| formula | space group | case | functional | result |
|---|---|---|---|---|
| Cr3Si-type Mo3Si | - | -3% (001) biaxial strain | r²SCAN | reflectance R at λ = 589 nm 58.05 %; RI at 589 nm 4.315; extinction coefficient k at 589 nm 3.590; RI at 193 nm 1.783; extinction coefficient k at 193 nm 2.655 |
| monoclinic C26H8F4N4S2 | P21/c, #14 | pressure: 0.5 GPa | sX-LDA | computed E_g (direct) 0.481 eV |
| orthorhombic Cd2ZnS2Se | Imm2, #44 | - | r²SCAN | directionally averaged hole effective mass (harmonic mean) 0.351 mₑ |
| rhombohedral Ti3W2 | R-3m, #166 | - | PBEsol | cell volume per atom 15.9 Å³ per atom |